{"formula": "calcium ruthenium rhodium arsenide CaRuRhAs2", "sg": "No. 119", "xc": "MS-B86bl", "density of states within about 0.2 eV of the Fermi level [states/eV per atom]": 0.363}
{"formula": "ordered Ga0.6Al0.4P0.2As0.8", "sg": "No. 8", "case": "Sb_As center (next to 1 Al and 3 Ga), 1 of 12 replaced", "xc": "DFT-r2SCAN", "lattice constant a [Å]": 6.929, "lattice constant b [Å]": 20.02, "lattice constant c [Å]": 4.003, "mean distance from the doped site to its 4 nearest neighbours [Å]": 2.595, "change in volume per atom [%]": 1.672}
{"formula": "Cd3Mg3S4Te2", "sg": "No. 8", "case": "neutral V_S center (site 3 of 4), 36-atom host supercell, chemical potentials taken from the elemental phases", "xc": "BLYP", "remark": "doubtful: it includes the strain energy of another functional's geometry", "formation energy [eV]": 2.37}
{"formula": "FeIr4Co3", "sg": "C2/m", "xc": "DFT-r2SCAN", "density of states within about 0.4 eV of the Fermi level [states/eV per atom]": 1.155, "spin polarisation near the Fermi level [%]": -9.37, "largest spin moment on one atom [μB]": 3.183}
{"formula": "Sc4TlIn3Se8", "sg": "R-3m", "xc": "DFT-PBEsol", "shear modulus (Hill average) [GPa]": 28.48, "Young's modulus (Hill average) [GPa]": 71.41, "elastic constant C11 [GPa]": 85.36, "elastic constant C12 [GPa]": 23.94, "elastic constant C13 [GPa]": 31.50, "elastic constant C33 [GPa]": 91.30}
{"formula": "Ge4Mo2Si2W", "sg": "No. 42", "xc": "DFT-PBEsol", "remark": "without LO-TO splitting", "highest zone-center phonon [cm-1]": 378}
{"formula": "strontium cerium iodide SrCeI4", "sg": "No. 15", "xc": "PBEsol+SOC", "density of states within about 0.4 eV of the Fermi level [states/eV per atom]": 1.331, "largest spin moment on one atom [μB]": 1.081, "largest orbital moment on one atom, in size [μB]": 1.180}
{"formula": "Ta2NbMo8", "sg": "C2/m", "xc": "DFT-r2SCAN", "lattice constant a [Å]": 16.26, "lattice constant b [Å]": 3.185, "lattice constant c [Å]": 7.137, "density [g/cm³]": 11.39, "mean distance to the nearest neighbour [Å]": 2.738, "β of the conventional cell [°]": 105.4}